{"compound": "hafnium platinum germanide (HfPtGe)", "space_group": "No. 189", "method": "r2SCAN meta-GGA", "ρ [g cm⁻³]": 14.66, "mean NN distance [Å]": 2.608, "a [Å]": 6.720, "lattice parameter c [Å]": 3.878, "closest interatomic contact involving platinum [Å]": 2.503}
{"compound": "C6H6N2O2Te", "space_group": "No. 2", "system": "0.5 GPa", "method": "r2SCAN+D4+SOC", "me* [m_0]": 2.08}
{"compound": "Ir5Al6", "space_group": "Immm", "method": "MACE-MPA-0 (machine-learned potential)", "polycrystalline shear modulus in the Voigt-Reuss-Hill approximation [GPa]": 111.4, "VRH Young's modulus [GPa]": 286.1, "Poisson's ratio νH in the Hill approximation": 0.284, "polycrystalline P-wave velocity [km/s]": 5.619, "isotropic aggregate VS [km/s]": 3.086, "Debye temperature ΘD from the average sound velocity [K]": 420.1}
{"compound": "tantalum carbide (Ta2C)", "space_group": "No. 140", "system": "using the Ta2B cell parameters", "method": "GGA-PBEsol", "density of states within about 0.2 eV of the Fermi energy [states/eV per atom]": 0.454}
{"compound": "ZnMn4Se2Te3", "space_group": "No. 119", "method": "MACE-MPA-0 (machine-learned potential)", "average volume per atom [Å^3/atom]": 29}
{"compound": "R-phase BiFeO3", "system": "(11-20) plane strained biaxially by +2%, remaining dimensions unchanged", "method": "HISS", "net magnetic moment μ [μB/atom]": 0.0, "measured": "BiFeO3 (perovskite): saturation moment per atom = 0.01 μB (in a saturating field, 5 K, weak ferromagnetism of canted antiferromagnet, epitaxial film, SQUID magnetometry)"}
{"compound": "Ti-Fe-Co compound Ti12FeCo3", "space_group": "No. 12", "system": "-1% (001) biaxial strain", "method": "r2SCAN meta-GGA", "density of states within about 0.4 eV of the Fermi energy [states/eV per atom]": 1.094, "E_strain [meV atom⁻¹]": 2.810, "average in-plane stress (tensile positive) [GPa]": -2.472}
{"compound": "K5CuBi2", "space_group": "R-3m", "method": "r2SCAN meta-GGA", "me* [m_0]": 0.16}
{"compound": "zirconium titanium carbide (ZrTi2C3)", "space_group": "No. 71", "method": "r2SCAN meta-GGA", "ρ [g cm⁻³]": 5.511, "mean NN distance [Å]": 2.197, "a [Å]": 3.161, "b-axis length [Å]": 4.488, "lattice parameter c [Å]": 9.473, "⟨d⟩ from the Ti site to its 6 NNs [Å]": 2.219}
{"compound": "titanium selenide (Ti2Se)", "space_group": "No. 194", "system": "using the Hf2Se cell parameters", "method": "r2SCAN+SOC", "density of states within about 0.2 eV of the Fermi energy [states/eV per atom]": 0.884}
{"compound": "Au-Pt compound Au7Pt", "space_group": "No. 139", "method": "HSE06 hybrid DFT", "lowest q = 0 optical phonon frequency ν_opt (minus sign if imaginary) [cm^-1]": 60.27}
{"compound": "Cd2Hg3S3Se2", "space_group": "No. 166", "system": "using the Cd2Pb3S3Se2 cell parameters", "method": "GGA-PBEsol", "calculated bandgap [eV]": 0.0}